First-principles data

Task: estimate the r2SCAN result for CmIrH6 (space group R-3m).
Answer: formation energy -0.5 eV/atom

Q: What does r²SCAN+U give for HgMn₃O₇ (space group R3̄, rhombohedral)?
A: The formation energy is -1.6 eV/atom.

Q: What does r2SCAN give for RhPd₇Pt₄ (space group P3̄m1, trigonal)?
A: The formation energy is 0.0 eV/atom.

Task: estimate the r2SCAN result for Ca3SeO6 (space group P21/c).
Answer: formation energy -2.4 eV/atom

Task: estimate the r²SCAN+rVV10 result for Cs₂AlCl₅ (space group P2₁/c, monoclinic).
Answer: formation energy -2.2 eV/atom

Q: What does r2SCAN give for L12 TiZn₃?
A: The formation energy is -0.2 eV/atom.

Task: estimate the r2SCAN result for K₄Ac₃BiO₈ (space group R3̄m, rhombohedral).
Answer: formation energy -2.4 eV/atom

Q: What does r2SCAN give for MgNi₁₅Ge₄ (space group P4/mmm, tetragonal)?
A: The formation energy is -0.2 eV/atom.

Q: What does r2SCAN give for V₄AgGaC₂ (space group P6̄m2, hexagonal)?
A: The formation energy is -0.4 eV/atom.

Task: estimate the r2SCAN result for VW2Mo (space group Fm-3m).
Answer: formation energy -0.1 eV/atom

Q: What does r2SCAN give for Sc₄RhAl₃ (space group P4/mmm, tetragonal)?
A: The formation energy is -0.6 eV/atom.

Task: estimate the r2SCAN result for Y₇RuS₅ (space group Cmc2₁, orthorhombic).
Answer: formation energy -1.8 eV/atom

Task: estimate the r²SCAN+rVV10 result for Ca₄AsAt₅ (space group C2/m, monoclinic).
Answer: formation energy -1.6 eV/atom

Task: estimate the r2SCAN result for Sr₂CeRhO₆ (space group P2₁/c, monoclinic).
Answer: formation energy -2.6 eV/atom

Q: What does r2SCAN give for Ba₄SrAg₂ (space group P2₁/m, monoclinic)?
A: The formation energy is -0.1 eV/atom.

Q: What does r2SCAN give for SrCu₃Rh₄O₁₂ (space group Im3̄, cubic)?
A: The formation energy is -1.1 eV/atom.